Computed values

- Li6CdCl8 (Fm-3m): SevenNet-0+D3(BJ) (machine-learned potential) average volume per atom 17.7 Å³/atom
- Ge3Si2C (P3m1), neutral C_{Si} (site 1 of 2), 24-atom cell, from the pure elements: rSCAN (remark: doubtful: it includes the strain energy of another functional's geometry) energy of formation 1.24 eV